First-principles data

## Ba2BiCl [No. 166]
r2SCAN+rVV10 results
harmonic average of the effective mass of holes over crystal directions: 0.545 m_e

## NaAc2FeO6 [No. 225]
BEEF-vdW results
remark: not the ground state; doubtful
harmonic average of the effective mass of holes over crystal directions: 2.403 m_e

## KLaSSe [No. 160]
TASK results
harmonic average of the effective mass of holes over crystal directions: 0.935 m_e

## MgCd2ZnS4 [P-42m]
GGA-PBEsol results
harmonic average of the effective mass of holes over crystal directions: 0.400 m_e
GH: 20.84 GPa
Young's modulus E in the Hill approximation: 56.45 GPa
elastic stiffness coefficient c11: 81.70 GPa
elastic stiffness coefficient c12: 56.51 GPa

## Pb3SnMgTe5 [R3m], -3% uniaxial strain along [11-20], other dimensions held
GGA-PBEsol results
remark: doubtful: the gap is so narrow that the bands may be inverted
harmonic average of the effective mass of holes over crystal directions: 0.102 m_e

## zinc-blende SiGe, +1% strain applied along the [001] axis
OFR2 results
harmonic average of the effective mass of holes over crystal directions: 0.166 m_e
strain energy: 0.661 meV atom⁻¹
longitudinal stress in uniaxial tension (+) or compression (−): 1.157 GPa

## WSSe [No. 187], +1% biaxial strain in (0001), no Poisson relaxation
DFT-LDA results
harmonic average of the effective mass of holes over crystal directions: 0.718 m_e

## Na2BaSrB2O6 [No. 8], -1% equibiaxial strain in (100)
r²SCAN results
remark: doubtful
harmonic average of the effective mass of holes over crystal directions: 2.124 m_e